DFT results

- amorphous Al91Mg9 oxide: r²SCAN+rVV10 (remark: a learned potential made the glass; this method failed its lab check; its conductivities tend to be low) Allen-Feldman thermal conductivity at 100 K 0.580 W/(m K), Allen-Feldman thermal conductivity at 150 K 0.936 W/(m K), Allen-Feldman thermal conductivity at 200 K 1.21 W/(m K), Allen-Feldman thermal conductivity at 250 K 1.41 W/(m K), Allen-Feldman thermal conductivity at 400 K 1.75 W/(m K), Allen-Feldman thermal conductivity at 500 K 1.86 W/(m K)